WVO4 in Immm, #71 by PBEsol -> electronic density of states near the Fermi level (within about 0.4 eV) 0.515 states/eV per atom, maximum local spin moment 1.008 μB
Sc2SeTe2 in R3m, #160 by MACE-MPA-0+D3(BJ) (machine-learned potential) -> wavenumber of the lowest-lying optical phonon at the Brillouin zone centre (negative if imaginary) 57.66 1/cm